According to r2SCAN+rVV10, the ligand transfer O* + CF4 → O-CF3* + F*, which hands F to a top Al atom (originally bonded to 3 O) on a-Al2O3 surface, no adsorbates (1.11 nm² supercell) (remark: one patch of a glass that a learned potential made) has a fluorine-aluminum distance in the transition-state geometry, for the bond that forms of 1.76 angstrom, a carbon-oxygen distance in the transition-state geometry, for the bond that forms of 2.24 angstrom, a r(C-F) at the TS, bond broken of 1.96 angstrom and a lower bound on the imaginary frequency of the first-order saddle point of 300 cm^-1.